Formula	Case	Theory	Remark	Initial-state ΔBE(Zn 1s) vs. the Zn mean in the defect-free film [eV]	Initial-state Zn 1s core-level binding energy shift relative to the same atom in the defect-free structure [eV]
amorphous Ga-Zn oxide (Ga:Zn = 1:5)	Zn atom (bonded to 4 O; 2.46 Å from the defect) at interstitial H (charge +1; as a hydroxyl; nearest metals Zn at 2.5 Å, Ga at 2.5 Å, Zn at 2.5 Å, Zn at 2.6 Å and Zn at 2.7 Å)	r²SCAN	not checked against measurements; a learned potential made the glass; without the cell's charged background, about 0.2 eV higher per unit of positive charge; with the core hole its sign may differ	-0.05	0.22